Simulation summary

MgLa2N2 [I4/mmm] was studied in r2SCAN, where its basal-plane ρe-ph at 300 K equals 132.7 μΩ cm, its phonon-limited resistivity along the c axis at 300 K equals 58.66 μΩ cm, its electron-phonon coupling parameter equals 0.848 and its average distance an electron travels between collisions at 300 K equals 3.356 nm.
Within r2SCAN, Hf2WAg [P4/mmm] is found to have a basal-plane ρe-ph at 300 K of 22.87 μΩ cm, a phonon-limited resistivity along the c axis at 300 K of 19.33 μΩ cm, an electron-phonon coupling parameter of 0.402 and an average distance an electron travels between collisions at 300 K of 5.677 nm.
V2Ta3 [R-3m] (on the lattice of V2Mo3) was studied in r2SCAN, where its basal-plane ρe-ph at 300 K equals 24.80 μΩ cm, its phonon-limited resistivity along the c axis at 300 K equals 21.34 μΩ cm, its electron-phonon coupling parameter equals 0.882 and its average distance an electron travels between collisions at 300 K equals 2.835 nm.
RhPd [P3m1] was studied in PBEsol, where its basal-plane ρe-ph at 300 K equals 10.82 μΩ cm, its phonon-limited resistivity along the c axis at 300 K equals 16.79 μΩ cm, its electron-phonon coupling parameter equals 0.315 and its average distance an electron travels between collisions at 300 K equals 5.735 nm.
WPd2Ag [P4/mmm] was studied in r2SCAN, where its basal-plane ρe-ph at 300 K equals 10.09 μΩ cm, its phonon-limited resistivity along the c axis at 300 K equals 13.55 μΩ cm, its electron-phonon coupling parameter equals 0.380 and its average distance an electron travels between collisions at 300 K equals 11.65 nm.
Within r2SCAN, MoTa2W3 [P-3m1] is found to have a basal-plane ρe-ph at 300 K of 4.338 μΩ cm, a phonon-limited resistivity along the c axis at 300 K of 4.195 μΩ cm, an electron-phonon coupling parameter of 0.193 and an average distance an electron travels between collisions at 300 K of 22.45 nm.
Within r2SCAN, V3Mo3Sb2 [R32] is found to have a basal-plane ρe-ph at 300 K of 31.43 μΩ cm, a phonon-limited resistivity along the c axis at 300 K of 31.70 μΩ cm, an electron-phonon coupling parameter of 0.551 and an average distance an electron travels between collisions at 300 K of 3.967 nm.
TiVTa6 [P4/mmm] was studied in r2SCAN, where its basal-plane ρe-ph at 300 K equals 32.67 μΩ cm, its phonon-limited resistivity along the c axis at 300 K equals 38.09 μΩ cm, its electron-phonon coupling parameter equals 1.481 and its average distance an electron travels between collisions at 300 K equals 1.592 nm.
ordered MoAs0.4P0.6 [P-6m2] (on the lattice of Ta5As2P3) was studied in PBEsol, where its basal-plane ρe-ph at 300 K equals 20.44 μΩ cm, its phonon-limited resistivity along the c axis at 300 K equals 15.76 μΩ cm, its electron-phonon coupling parameter equals 0.335 and its average distance an electron travels between collisions at 300 K equals 6.611 nm.
BaAl4Ge2Si [P4/mmm] was studied in r2SCAN, where its basal-plane ρe-ph at 300 K equals 18.47 μΩ cm, its phonon-limited resistivity along the c axis at 300 K equals 122.4 μΩ cm, its electron-phonon coupling parameter equals 0.613 and its average distance an electron travels between collisions at 300 K equals 8.521 nm.
PtCdAgZn [P4mm] (on the lattice of PtAuAgZn) was studied in PBEsol, where its basal-plane ρe-ph at 300 K equals 5.910 μΩ cm, its phonon-limited resistivity along the c axis at 300 K equals 5.764 μΩ cm, its electron-phonon coupling parameter equals 0.240 and its average distance an electron travels between collisions at 300 K equals 19.50 nm.
Within PBEsol, Ti3V3Al2C4 [P-3m1] (on the lattice of Ti3Ta3Al2C4) is found to have a basal-plane ρe-ph at 300 K of 21.37 μΩ cm, a phonon-limited resistivity along the c axis at 300 K of 313.0 μΩ cm, an electron-phonon coupling parameter of 0.214 and an average distance an electron travels between collisions at 300 K of 8.746 nm.